Task: estimate the r2SCAN+U+rVV10 result for Fe2WO6 (space group P4_2/mnm, tetragonal).
Answer: enthalpy of formation -1.92 eV atom⁻¹

Q: What does r2SCAN meta-GGA give for pyrochlore Gd2Zr2O7?
A: The computed electronic band gap is 3.55 eV.

Task: estimate the r2SCAN meta-GGA result for Ta3SiN (space group Cmcm).
Answer: cell volume per atom 13.9 Å³ per atom

Task: estimate the r2SCAN meta-GGA result for BaAg5Al7 (space group Imm2, orthorhombic).
Answer: compression modulus 79 GPa

Q: What does r2SCAN+rVV10 give for Zn2P2Se6 (space group C2/m, monoclinic)?
A: The enthalpy of formation is -0.38 eV atom⁻¹.

Q: What does HSE06 hybrid DFT give for Ag2BeSiSe4 (space group I-4)?
A: The computed minimum direct band gap is 2.47 eV, the computed fundamental gap including spin–orbit effects is 2.42 eV, the mass density is 5.27 g cm⁻³ and the formation energy ΔE_cp relative to the most competing phases is 10 meV/atom.

Task: estimate the r2SCAN meta-GGA result for HoNiIr (space group Imma, orthorhombic) (remark: 4f levels left out).
Answer: computed electronic band gap 0.00 eV

Q: What does r2SCAN meta-GGA give for interstitial He in Sc2ZnN (space group Cmcm)?
A: The Δμ_tot of the cell upon incorporation of a single He atom is 0.00 μ_B.

Task: estimate the r2SCAN meta-GGA result for Ir2ZrSi (space group Pnma, orthorhombic).
Answer: mass density 13.45 g cm⁻³, formation energy ΔE_cp relative to the most competing phases 44 meV/atom, atomisation energy per atom 7.15 eV atom⁻¹ and density of states at the Fermi level 0.54 per eV per atom

Task: estimate the an optimally tuned hybrid (PBE-based) result for NaReO4 (space group I41/a).
Answer: tuned percentage of short-range HF exchange 26.5 % and spread Ω of the Wannier function used in the optimal tuning 3.76 Å²

Q: What does r2SCAN meta-GGA give for HfZrO4 (100) (space group P-4m2, tetragonal)?
A: The surface energy per unit area is 1.52 J m-2.

Task: estimate the derived from HSE06, and from the study of self-trapping (r2SCAN+rVV10, with the carrier's self-interaction removed), with any spin-orbit correction result for NaGe2N3 (space group Cmc2_1, orthorhombic).
Answer: computed separation of the self-trapped hole level from the CBM (any SOC correction included in the gap) 2.83 eV

Task: estimate the r2SCAN meta-GGA result for Sc5Rh2Ga4 (021) (space group Pbam, orthorhombic).
Answer: surface energy per unit area 1.55 J m-2

Q: What does r2SCAN meta-GGA give for Ba7CaMn4Fe4O24 (10-10) (space group R3m, rhombohedral)?
A: The surface energy per unit area is 0.72 J m-2.

Task: estimate the r2SCAN+rVV10 result for Y3Zn2Al (11-20) (space group P-3m1, trigonal).
Answer: surface energy per unit area 1.34 J m-2

Q: What does r2SCAN+rVV10 give for SrCaI4 (space group P2/m, monoclinic)?
A: The computed electronic band gap is 3.90 eV.

Q: What does r2SCAN meta-GGA give for Tb16ZnP15 (space group Im-3m, cubic)?
A: The enthalpy of formation is -1.75 eV atom⁻¹.

Task: estimate the the study of a defect (r2SCAN+rVV10, against HSE06's band edges) result for hydrogen in an interstitial position in RbBa2Sb5 (space group Cmc2_1, orthorhombic).
Answer: energy of formation of the defect with the Fermi energy at the gap centre, in the growth limit that favours it 1.33 eV

Q: What does r2SCAN meta-GGA give for Y6TeO12 (space group R-3, rhombohedral)?
A: The E_f(V_O) at the surface is 2.89 eV.

Q: What does HSE06 hybrid DFT give for Nd3HoO6 (space group R-3, rhombohedral) (remark: 4f levels left out)?
A: The computed minimum direct band gap is 5.49 eV and the computed fundamental gap including spin–orbit effects is 5.44 eV.

Task: estimate the r2SCAN+rVV10 result for Cu3Ga3Te4Se2 (60-1) (space group C2, monoclinic).
Answer: surface energy per unit area 0.56 J m-2

Q: What does RPA, on RPBE's structures give for the (100) surface of Pd3Pt4Zn (space group C2/m)?
A: The RPA adsorption energy of CO is -1.43 eV.

Q: What does r2SCAN meta-GGA give for SrCd2As2 (space group P-3m1, trigonal)?
A: The cell volume per atom is 25.9 Å³ per atom.

Q: What does r2SCAN meta-GGA give for HfMn6GaGe5 (0001) (space group P-6m2, hexagonal) (slab: large)?
A: The N adsorption energy (r2SCAN) is -0.63 eV, the O adsorption energy (r2SCAN) is -0.70 eV and the E_ads(N) − E_ads(O) (r2SCAN) is 0.068 eV.

Q: What does r2SCAN meta-GGA give for VB3 (space group C2/m, monoclinic)?
A: The enthalpy of formation is -0.55 eV atom⁻¹.

Q: What does r2SCAN meta-GGA give for ZrGa3 (100) (space group I4/mmm, tetragonal)?
A: The work function φ is 4.21 eV.

Q: What does HSEsol give for MgCd3Zn8Te12 (space group P1, triclinic)?
A: The cell volume per atom is 29.8 Å³ per atom.

Task: estimate the RPBE result for the (010) surface of Ir6Zn5Si (space group Immm) (slab: large).
Answer: RPBE ΔE_ads(*Cl) -1.59 eV, RPBE E_ad(OH) -0.77 eV and ΔE(*Cl) − ΔE(*OH) (GGA-RPBE) -0.81 eV

Task: estimate the band alignment (HSE06, as a correction to r2SCAN+rVV10) result for LiAlMo2O8 (001) (space group P-1, triclinic) (against: CdTe) (remark: about 1.6 eV less on a face of like energy).
Answer: ΔE_c relative to CdTe (HSE06) 0.65 eV and lower of the HSE06 electron and hole injection barriers from CdTe 0.65 eV

Q: What does HSE06 hybrid DFT give for PbNiIO6 (space group P312)?
A: The cell volume per atom is 13.6 Å³ per atom.

Task: estimate the HSE06 hybrid DFT result for CuPt-type InGaP2.
Answer: computed minimum direct band gap 1.49 eV and computed fundamental gap including spin–orbit effects 1.45 eV
Measurements on it find a band gap of 1.85 eV (CuPt-ordered, 298 K, ordered alloy, smallest gap observed).

Q: What does r2SCAN meta-GGA give for the (103) surface of CoNiAl2 (space group P4/mmm)?
A: The surface energy per unit area is 2.28 J m-2.